Calculated properties

| compound | symmetry | system | theory | remark | result |
|---|---|---|---|---|---|
| SnSi₅Ge₃C₃ | Pm | - | LAK | doubtful: it includes the strain energy of another functional's geometry | formation energy 0.36 eV per atom |
| (001)-oriented FeAs₄ surface | C2/c | 8.9 Å film | PBEsol | doubtful | mean distance to the nearest neighbour 2.296 Å; distance between the film's outermost nuclei 6.868 Å; shortest distance between two atoms 2.214 Å |